DFT results

With HSE06, we obtain for the point defect Cu_Ga in GaAs (ground-state configuration in each charge state) an algebraically smallest eigenvalue of P_ij, the elastic dipole tensor, in the -1 charge state with E_F at the valence-band edge (positive if the crystal expands) of -5.3 eV, an intermediate principal component of the defect elastic dipole in charge state -1, Fermi energy at the valence-band maximum, positive for a defect that expands the host of -0.5 eV and a P_1 in the -1 charge state for E_F = E_v (elastic dipole principal values ordered P_1 ≥ P_2 ≥ P_3, positive for dilatation of the crystal) of -0.5 eV.

Calculations on wz-Al0.67Sc0.33N with a cation-site Y concentration of 16.7% ((0001) film, +2% biaxial strain, one Al24Sc16Y8N48 SQS, single-domain) with PBEsol (remark: not checked against measurements) yield an e33 of 3.99 C m⁻², an e31 of -0.84 C m⁻², an e15 of -0.12 C m⁻² and an e31,f of -4.77 C m⁻².